First-principles data

crystal & space group & case & method & ionization energy [eV] & experiment \\
\hline
B8 barium monoxide & - & (11-20) face, film 15.0 angstroms in thickness & r2SCAN+rVV10 & 2.2 & BaO (Fm-3m): ionisation energy = 5 eV (photoemission threshold) \\
GeSiC & I4$_1$md, tetragonal & (110) face, film 7.1 angstroms in thickness & PBEsol & 5.2 & - \\
AcHO2 & P21/m & (100) surface, 4.3 Å film & LDA & 4.8 & - \\
Rb2MgCl2Br2 & I4/mmm & (100) surface, 5.0 Å film & PBEsol & 6.1 & - \\